DFT results

- HfZr2SiC4 in P3m1, #156, +1.5% biaxial strain in the (11-20) plane, other dimensions held: DFT (PBEsol) lowest optical phonon at the zone centre (negative if imaginary) 46.84 cm⁻¹
- InAl3PSb3 in R3m, #160: B3PW91 volume 28.5 Å³/atom
- ScMnFe2Co2 in Imm2, #44: r2SCAN+rVV10 net magnetic moment 1.92 μB/atom
- Au in Fm-3m, #225, +0.75% uniaxial strain along [111]: PET-OMat-S (machine-learned potential) energy relative to the unstrained cell 0.060 meV/atom, uniaxial stress, positive in tension 0.137 GPa
- Ta2Ni in I4/mmm, #139: PET-OMat-S (machine-learned potential) (remark: without LO-TO splitting) highest zone-center phonon frequency 200 cm-1
- Y6AlGaSe4 in C2/m, #12: DFT (PBEsol) density of states within about 0.4 eV of the Fermi level 0.281 states/eV per atom
- RbK2LaCl6 in R3, #146, +1.5% uniaxial strain along [0001]: r2SCAN meta-GGA static dielectric constant 5.1
- CaScAu2Ga2 in P-3m1, #164, at 2 GPa: r2SCAN+SOC density of states within about 0.2 eV of the Fermi level 0.371 states/eV per atom
- HfMoSe2Te2 in P-3m1, #164, on the lattice of HfZrSe2Te2: rVV10 lowest optical phonon at the zone centre (negative if imaginary) 18.94 cm⁻¹
- In4GaN3As2 in R3m: HSE06 hybrid DFT formation energy 0.18 eV/atom
- TiZrV2N4 in P3m1, #156, on the lattice of TiNbV2N4: TPSS density of states within about 0.2 eV of the Fermi level 0.539 states/eV per atom
- BaPdPbSi2 in I4mm, #107, on the lattice of BaPdGeSi2: HSE06 hybrid DFT lowest optical phonon at the zone centre (negative if imaginary) 61.39 cm⁻¹
- Ba2Pb3SnS6 in C2, #5: HSE06 hybrid DFT formation energy -1.11 eV/atom
- Mg2ScPd2 in C2/m, #12, -0.8% uniaxial strain along [001]: HSE06 hybrid DFT (remark: doubtful: the k-mesh, or the interpolation on it, may be too coarse) density of states within about 0.2 eV of the Fermi level 0.334 states/eV per atom
- HfZr3C4 in Pm-3m: PET-OMAD-S (machine-learned potential) transverse speed of sound in a polycrystal 4.169 km/s, elastic Debye temperature 591.3 K
- BaY3Al8 in P3m1: r2SCAN meta-GGA volume 21.4 Å³/atom
- HfNb5 in Cmmm, #65: r2SCAN meta-GGA elastic Debye temperature 224.6 K
- InAlPAs in P3m1, #156, +1.5% shear strain between [1-100] and [0001]: r2SCAN meta-GGA static dielectric constant 11.3
- Pb3SnSe4 in R-3m, #166: DFT (PBEsol) lowest optical phonon at the zone centre (negative if imaginary) 39.97 cm⁻¹
- W5Cr in P4/mmm: PET-OMat-S (machine-learned potential) shear modulus (Hill average) 128.3 GPa, Young's modulus (Hill average) 334.1 GPa, elastic constant C11 470.2 GPa, elastic constant C12 183.4 GPa, elastic constant C13 188.8 GPa, elastic constant C33 475.1 GPa
- Mg3Cd3Se5Te in P3m1, #156, -0.8% uniaxial strain along [0001]: DFT (PBEsol) (remark: without LO-TO splitting) highest zone-center phonon frequency 304 cm-1
- ordered Ta1.5Nb2.5Au in Amm2, #38, at 2 GPa: vdW-DF-cx density of states within about 0.2 eV of the Fermi level 0.918 states/eV per atom
- PrMnSi in P4/nmm: HSE06 hybrid DFT net magnetic moment 1.45 μB/atom
- 1T-TaSe2, -1% uniaxial strain along [1-100]: r2SCAN+rVV10 density of states within about 0.2 eV of the Fermi level 0.499 states/eV per atom, mean Fermi velocity 5.393 10⁵ m/s, energy relative to the unstrained cell 0.936 meV/atom, uniaxial stress, positive in tension -1.422 GPa
- FrLuSe2 in R-3m, #166, +1.6% biaxial strain in the (10-10) plane, other dimensions held: r2SCAN meta-GGA energy relative to the unstrained cell 4.922 meV/atom, mean in-plane stress, positive in tension 1.475 GPa
- BaLu2Ag3 in P4/mmm, #123: mBEEF density of states within about 0.2 eV of the Fermi level 0.566 states/eV per atom
- PbTiS3 in P4mm, #99: DFT-LDA (remark: doubtful: it relaxed to a cell whose proportions differ from the given one's by over 8%) volume 21.6 Å³/atom
- ZrAgZn in P-6m2, #187: r2SCAN-L formation energy -0.14 eV/atom
- Ta2CoAl3 in R-3m, #166, +0.5% uniaxial strain along [11-20]: EAM (force field) (remark: doubtful: it relaxed to a cell whose proportions differ from the given one's by over 8%; without LO-TO splitting) highest zone-center phonon frequency 451 cm-1
- SnS2 in R-3m, #166: r2SCAN+rVV10 lowest optical phonon at the zone centre (negative if imaginary) 200.8 cm⁻¹
- NaYBi2O6 in R3, #146, on the lattice of NaScBi2O6: DD-RSH-CAM calculated band gap 2.36 eV
- HfSiC2 in P63mc, #186: DFT (PBEsol) hole mass (harmonic mean over directions) 0.371 m_e, shear modulus (Hill average) 55.18 GPa, Young's modulus (Hill average) 149.7 GPa, elastic constant C11 289.3 GPa, elastic constant C12 101.9 GPa